{"compound": "HfZn3AlGa2", "space_group": "C2/m", "system": "C2/m order with 33% unlike pairs", "method": "hybrid DFT (HSE06)", "remark": "doubtful: it includes the strain energy of another functional's geometry", "E_rel (reference: C2/m ordering, 67% unlike pairs) [meV per atom]": 2.628}
{"compound": "triclinic HfSiGe2O8", "space_group": "P-1", "system": "ordered P-1 structure with 67% unlike-atom pairs", "method": "DFT (r2SCAN)", "E_rel (reference: C2/m ordering, 67% unlike pairs) [meV per atom]": 18.94}
{"compound": "monoclinic In3TiSn2O6", "space_group": "C2/c", "method": "hybrid DFT (HSE06)", "remark": "doubtful: it includes the strain energy of another functional's geometry", "E_rel (reference: C2/m ordering, 67% unlike pairs) [meV per atom]": -12.16}
{"compound": "triclinic Fr3CuAg2Bi2", "space_group": "P-1", "system": "ordered P-1 structure with 67% unlike-atom pairs", "method": "PET-MAD-S 1.6 (machine-learned potential)", "E_rel (reference: C2/m ordering, 67% unlike pairs) [meV per atom]": 0.118}